DFT results

When wurtzite zinc polonide (+3% (0001) biaxial strain) is calculated with r²SCAN+SOC, the energy relative to the unstrained cell is 13.32 meV/atom and the mean in-plane stress, positive in tension is 2.114 GPa.
We ran r²SCAN on X2-Y2SiO5 (C2/c) (+1.5% biaxial strain in the (010) plane) (remark: doubtful) and found that its hole mass (harmonic mean over directions) is 2.006 m_e.